Formula & Symmetry & Method & Compression modulus [GPa] \\
\hline
cubic Sc$_3$AlO & Pm$\bar{3}$m & MACE-MPA-0 (machine-learned potential) & 91 \\
trigonal TaWCo$_4$ & P$\bar{3}$m1 & r2SCAN & 292 \\
trigonal Ti$_9$Cd$_3$CN$_2$ & P$\bar{3}$m1 & MACE-MPA-0 (machine-learned potential) & 132 \\
hexagonal Sn$_2$GeN & P6$_3$/mmc & MACE-MPA-0 (machine-learned potential) & 59 \\
Cd2Hg4S3Se3 & P3m1 & PBEsol & 55 \\
monoclinic ScBi$_2$AlGaN$_5$ & Cm & PBEsol & 120 \\
In2TiF6 & C2/m & PET-OMat-S (machine-learned potential) & 12 \\
tetragonal PbVO$_3$ & P4/mmm & r2SCAN & 206 \\